Relaxed structures from a DFT study of SiH3Cl adsorbed on Si-terminated Mo3Si(110) precovered with 3.7 N(CH3)2 per nm²

They can include metastable forms and reference structures, such as a clean host or a free molecule. Learned potentials proposed many of the starting structures, and made any amorphous part.

A slab (C10H30Mo48N5Si24), relaxed in rev-vdW-DF2 with the first 32 atoms held:
117
Lattice="11.9807 0 0 -3.9936 11.2955 0 0 0 27.5" pbc="T T F"
Si 5.99 0 6
Si 9.984 1.412 6
Si 1.997 2.824 6
Si 5.99 4.236 6
Si -1.997 5.648 6
Si 1.997 7.06 6
Si 5.99 8.472 6
Si -1.997 9.884 6
Mo 0.499 0.706 6.865
Mo 3.494 0.706 6.865
Mo -0.499 3.53 6.865
Mo 8.486 3.53 6.865
Mo 4.493 6.354 6.865
Mo 7.488 6.354 6.865
Mo 0.499 9.178 6.865
Mo 3.494 9.178 6.865
Mo 7.987 0.706 7.729
Mo 5.99 2.118 7.729
Mo 3.994 3.53 7.729
Mo 1.997 4.942 7.729
Mo 0 6.354 7.729
Mo -1.997 7.766 7.729
Mo 7.987 9.178 7.729
Mo 5.99 10.589 7.729
Mo 1.498 2.118 8.594
Mo 10.483 2.118 8.594
Mo 6.489 4.942 8.594
Mo 9.485 4.942 8.594
Mo 2.496 7.766 8.594
Mo 5.491 7.766 8.594
Mo -1.498 10.589 8.594
Mo 1.498 10.589 8.594
Si 0.007 0.006 9.431
Si 3.987 1.403 9.442
Si 7.99 2.837 9.437
Si 0.007 4.242 9.444
Si 4.003 5.663 9.436
Si 7.976 7.047 9.438
Si 0.005 8.467 9.449
Si 3.983 9.876 9.46
Mo 9.444 0.642 10.32
Mo 6.527 0.779 10.328
Mo 5.428 3.44 10.3
Mo 2.579 3.6 10.309
Mo 1.463 6.294 10.345
Mo -1.471 6.422 10.344
Mo -2.558 9.088 10.292
Mo 6.544 9.235 10.325
Mo 2.004 0.714 11.15
Mo 0.004 2.147 11.135
Mo 9.998 3.543 11.147
Mo 5.98 6.349 11.124
Mo -0.006 10.574 11.126
Mo 8.004 4.953 11.163
Mo 3.988 7.765 11.174
Mo 1.989 9.162 11.19
Mo 7.587 2.194 12.01
Mo 7.55 10.701 11.995
Mo 0.46 4.902 12.051
Mo 3.559 5.014 12.073
Mo 8.393 7.65 12.111
Mo -0.483 7.795 12.07
Mo 4.46 10.557 12.056
Mo 4.421 1.984 12.152
Si 5.938 4.141 12.639
Si -2.071 9.787 12.64
Si 6.035 0.031 12.748
Si 2.065 2.911 12.675
Si 5.999 8.54 12.749
Si 9.999 1.388 12.816
Si -1.995 5.682 12.88
Si 1.956 7.031 12.863
N 7.099 7.996 14.138
N 5.164 0.884 14.156
H 6.481 5.972 14.262
H -0.487 10.866 14.252
H 0.258 2.335 14.424
H 8.807 3.552 14.406
H 2.992 9.191 14.436
N 10.469 1.208 14.523
H 6.871 2.066 14.607
N 9.941 5.302 14.61
N 2.256 7.23 14.595
H 7.635 10.005 14.597
C 4.117 0.186 14.921
C 6.755 6.802 14.923
H 4.811 11.29 14.961
C 5.995 1.631 15.114
H 1.555 5.304 15.079
H -0.824 6.946 15.104
C 7.544 9.027 15.092
C -0.343 1.786 15.16
C 9.157 4.236 15.194
C 2.896 8.388 15.181
H 3.464 0.924 15.417
C 9.568 0.595 15.482
C 2.088 6.145 15.547
H 7.623 6.506 15.528
H 8.531 8.757 15.505
H 0.291 0.996 15.611
H 5.412 2.458 15.555
C -1.444 6.181 15.597
H 5.909 7.01 15.606
H 3.913 8.149 15.557
H 8.267 4.613 15.736
H 0.575 10.829 15.693
H 6.347 0.963 15.921
H 9.757 3.662 15.921
H 3.067 5.77 15.91
H 6.819 9.112 15.921
H -0.622 2.487 15.97
H 2.307 8.768 16.04
H 9.048 1.358 16.097
H -2.212 6.699 16.209
H 6.128 11.231 16.173
H -0.803 5.608 16.294
H 1.514 6.486 16.428
